Simulation summary

With GGA-PBEsol, we obtain for Hf substituting for Ru in L12 NbRu3 in Pm-3m (1 in 24) a density of states within about 0.4 eV of the Fermi level of 1.079 states/eV per atom.
With r2SCAN meta-GGA, we obtain for ordered Hf0.25Zr0.75IrNi in Cm a density of states within about 0.4 eV of the Fermi level of 0.712 states/eV per atom and an energy of mixing from HfIrNi and ZrIrNi in the Cmcm structure of 0.418 meV/atom.
With OFR2, we obtain for MgPd2Au5 in Pbam a density of states within about 0.4 eV of the Fermi level of 0.277 states/eV per atom.
Calculations on Zr on the Y site in Y2Fe3Al in R-3m (substituted fraction x = 1/8) with r2SCAN meta-GGA yield a density of states within about 0.4 eV of the Fermi level of 0.902 states/eV per atom, a spin polarisation near the Fermi level of -37.19 %, a net spin moment of the cell of 18 μB and a largest spin moment on one atom of 2.164 μB.